Simulation summary

1. amorphous InGaZnO4, O atom (bonded to 2 In and 1 Ga; 3.07 Å from the defect) at an O vacancy (charge +2; the missing O was bonded to 2 In, 1 Ga and 1 Zn; nearest metals Zn at 2.5 Å, In at 2.5 Å, Ga at 2.7 Å, In at 2.8 Å and Zn at 3.1 Å): HSE06 on r2SCAN geometries (remark: such values missed their lab check; a learned potential made the glass) oxygen-17 quadrupolar coupling C_Q 6.37 MHz